Calculated properties

1. Si vacancy with added 4 H near the interface of nitrided SiO2 on 4H-SiC(11-20), 2.2 Å into the 4H-SiC from interface 1: DFT-r2SCAN (remark: one site in one model; the defect moves or rebonds away from this site; includes a wider rearrangement of the stack; not checked against measurements) passivation reaction energy (negative if exothermic) exchanging atoms with H2 molecules (Fermi level at mid-gap of 4H-SiC) -6.56 eV